With DFT-PBEsol, we obtain for KCdYF6 [P312] a C33 of 19.96 GPa, a C44 of 11.54 GPa, a Hill-averaged Poisson ratio of 0.309, a longitudinal wave speed cL in a polycrystal of 3.391 km s⁻¹, a vt (polycrystal) of 1.782 km s⁻¹ and an elastic-constant Debye temperature TD of 224.5 K.
Calculations on Sc2SnSiO7 [Cm] with MACE-MPA-0 (machine-learned potential) yield a formation energy from the elements of -2.9 eV per atom.
With DFT-r2SCAN, we obtain for ZnGa2SiN4 [Pmm2] a formation energy from the elements of -0.7 eV per atom.
With DFT-r2SCAN, we obtain for MgTeSe4 [P2/c] a mean bond length between the Te site and its 6 nearest neighbours of 2.964 Å.
With SevenNet-0 (machine-learned potential), we obtain for LaFeGe3 [I4mm] (-2.25% biaxial strain in the (001) plane, other dimensions held) a lowest Γ-point phonon frequency excluding acoustic modes (imaginary reported as negative) of 89.29 cm^-1.
With WC, we obtain for ordered Mg0.5Hg0.5Se [P-4m2] (+2.4% (001) biaxial strain) a strain energy of 3.596 meV/atom and an avg. in-plane stress (+ = tension) of 0.879 GPa.
With r²SCAN+SOC, we obtain for AlInGa2N2As2 [Pm] (+1.5% (001) biaxial strain) a strain energy of 5.076 meV/atom and an avg. in-plane stress (+ = tension) of 3.103 GPa.
With r²SCAN+D3(BJ)-ATM, we obtain for Hg3STeSe [Cc] an alloy formation enthalpy from the Cc parent compounds Hg3SSe2 and Hg3STe2 of 2.601 meV/atom.
Calculations on YRh2Sn [I4/mmm] ([110]–[001] shear strain: +4.5%) with HISS yield a DOS within ~0.2 eV of EF of 0.234 states/eV per atom, a Fermi velocity averaged over the Fermi surface of 8.186 10⁵ m/s, a strain energy of 8.295 meV/atom and a tangential stress of 3.460 GPa.
Calculations on AlNbO4 [F-43m] with MACE-MPA-0 (machine-learned potential) yield a mean atomic volume of 24 A^3/atom.
With DFT-HSE06, we obtain for Al4BP5 [R3m] a calculated Eg^dir of 1.961 eV.
With DFT-PBEsol, we obtain for In4P3N [R3m] a calculated electronic band gap of 0.0 eV.